DFT results

crystal & space group & system & theory & result \\
\hline
MgCd$_2$SeTe$_2$ & P3m1, #156 & - & r2SCAN & unit cell dimension a 4.498 Å; c lattice constant 11.04 Å; density 5.006 g cm⁻³; mean nearest-neighbour (NN) spacing 2.736 Å; shortest interatomic contact 2.670 Å \\
ScNbS2Se2 & P3m1 & neutral S interstitial, 24-atom cell & LDA & density of states within about 0.4 eV of the Fermi energy 0.361 states/eV per atom \\
Pt$_3$PdSi$_4$ & Pm, #6 & neutral silicon vacancy defect (site 2 of 4), 32-atom cell, chemical potentials of the pure elements & PET-MAD-S 1.6 (machine-learned potential) & formation energy 0.86 eV \\
Ti & - & (0001) film, about 12 Å thick, with Zr for the outermost Ti & PBE & electron work function 2.86 eV \\